DFT results

4H-SiC (P63mc) with In on 0.781% of the C sites (3.8×10²⁰ cm⁻³), periodic array of neutral dopants, site beside 4 Si (hexagonal), at the undoped r2SCAN lattice, site symmetry 3m, no spin-orbit coupling by r²SCAN (remark: not checked against measurements; another form is close in energy, and other methods may prefer it) -> calculated mean energy of the majority-spin impurity band in the gap (above the valence band edge) 1.17 eV, calculated bottom of the majority-spin impurity band in the gap (above the valence band edge) 1.00 eV, calculated top of the majority-spin impurity band in the gap (above the valence band edge) 1.47 eV, filling of the majority-spin impurity band in the gap 100 %, share on In of the majority-spin impurity band in the gap 31 %, share on In's neighbors of the majority-spin impurity band in the gap 25 %
3C-SiC:Tl (F-43m, 1.56% of Si sites, [Tl] = 7.6×10²⁰ cm⁻³), periodically repeated neutral dopants, lattice constants fixed at the undoped r2SCAN values, no SOC by TASK on r²SCAN geometries (remark: not checked against measurements; its carriers are neither clearly free nor bound; the valence band edge is ill-defined) -> calculated mean energy of the majority-spin impurity band in the gap (above the valence band edge) 0.09 eV, calculated bottom of the majority-spin impurity band in the gap (above the valence band edge) -0.05 eV, calculated top of the majority-spin impurity band in the gap (above the valence band edge) 0.20 eV, filling of the majority-spin impurity band in the gap 99 %, share on Tl of the majority-spin impurity band in the gap 11 %, share on Tl's neighbors of the majority-spin impurity band in the gap 27 %
heavily doped AlSb (F-43m) with 3.12% substitution of Al by Si ([Si] = 5.4×10²⁰ cm⁻³), ordered neutral dopants, r2SCAN+rVV10 lattice parameters of the pristine host, spin-orbit coupling neglected by LAK on r²SCAN geometries (remark: not checked against measurements; its carriers are neither clearly free nor bound) -> calculated mean energy of the majority-spin impurity band in the gap (above the valence band edge) 1.55 eV, calculated bottom of the majority-spin impurity band in the gap (above the valence band edge) 1.19 eV, calculated top of the majority-spin impurity band in the gap (above the valence band edge) 1.68 eV, filling of the majority-spin impurity band in the gap 68 %, share on Si of the majority-spin impurity band in the gap 18 %, share on Si's neighbors of the majority-spin impurity band in the gap 43 %
niobium-doped GeO2 in the rutile (P42/mnm) structure (Nb on 6.25% of Ge sites, 2.2×10²¹ Nb atoms per cm³), periodically repeated neutral dopants, lattice constants fixed at the undoped r2SCAN values, no SOC by HSE06 on r²SCAN geometries (remark: not checked against measurements) -> calculated mean energy of the majority-spin impurity band in the gap (above the valence band edge) 2.59 eV, calculated bottom of the majority-spin impurity band in the gap (above the valence band edge) 2.47 eV, calculated top of the majority-spin impurity band in the gap (above the valence band edge) 2.65 eV, filling of the majority-spin impurity band in the gap 100 %, share on Nb of the majority-spin impurity band in the gap 80 %, share on Nb's neighbors of the majority-spin impurity band in the gap 5 %
4H-SiC (P63mc) with O on 1.56% of the Si sites (7.6×10²⁰ cm⁻³), periodic array of neutral dopants, site beside 4 C (hexagonal), at the undoped r2SCAN lattice, site symmetry m, no spin-orbit coupling by r²SCAN (remark: not checked against measurements; another form is close in energy, and other methods may prefer it) -> calculated mean energy of the majority-spin impurity band in the gap (above the valence band edge) 0.40 eV, calculated bottom of the majority-spin impurity band in the gap (above the valence band edge) 0.34 eV, calculated top of the majority-spin impurity band in the gap (above the valence band edge) 0.51 eV, filling of the majority-spin impurity band in the gap 100 %, share on O of the majority-spin impurity band in the gap 22 %, share on O's neighbors of the majority-spin impurity band in the gap 41 %
2H-MoTe2 (P63/mmc) substitutionally doped with bromine to 5.4×10²⁰ cm⁻³ (2.08% of the tellurium sites), bulk layered, fixed cell of the undoped crystal (r2SCAN+rVV10), periodic neutral dopants, mirror-only m site, SOC excluded by LAK on r²SCAN+rVV10 geometries (remark: not checked against measurements; another form is close in energy, and other methods may prefer it) -> calculated mean energy of the majority-spin impurity band in the gap (above the valence band edge) 0.52 eV, calculated bottom of the majority-spin impurity band in the gap (above the valence band edge) 0.41 eV, calculated top of the majority-spin impurity band in the gap (above the valence band edge) 0.58 eV, filling of the majority-spin impurity band in the gap 100 %, share on Br of the majority-spin impurity band in the gap 3 %, share on Br's neighbors of the majority-spin impurity band in the gap 55 %
Si3Ge (P-4m2) with Mg on 6.25% of the Ge sites (7.5×10²⁰ cm⁻³), ordered alloy, periodic array of neutral dopants, at the undoped r2SCAN lattice, no spin-orbit coupling by HSE06 on r²SCAN geometries (remark: not checked against measurements; its carriers are neither clearly free nor bound; the valence band edge is ill-defined) -> calculated mean energy of the majority-spin impurity band in the gap (above the valence band edge) 0.12 eV, calculated bottom of the majority-spin impurity band in the gap (above the valence band edge) -0.06 eV, calculated top of the majority-spin impurity band in the gap (above the valence band edge) 0.27 eV, filling of the majority-spin impurity band in the gap 52 %, share on Mg of the majority-spin impurity band in the gap 4 %, share on Mg's neighbors of the majority-spin impurity band in the gap 25 %
2H-MoS2 (P63/mmc) substitutionally doped with chlorine to 3.7×10²⁰ cm⁻³ (1% of the sulfur sites), bulk layered, fixed cell of the undoped crystal (r2SCAN+rVV10), periodic neutral dopants, mirror-only m site, SOC excluded by r²SCAN on r²SCAN+rVV10 geometries (remark: not checked against measurements; another form is close in energy, and other methods may prefer it) -> calculated mean energy of the majority-spin impurity band in the gap (above the valence band edge) 0.64 eV, calculated bottom of the majority-spin impurity band in the gap (above the valence band edge) 0.62 eV, calculated top of the majority-spin impurity band in the gap (above the valence band edge) 0.66 eV, filling of the majority-spin impurity band in the gap 100 %, share on Cl of the majority-spin impurity band in the gap 9 %, share on Cl's neighbors of the majority-spin impurity band in the gap 62 %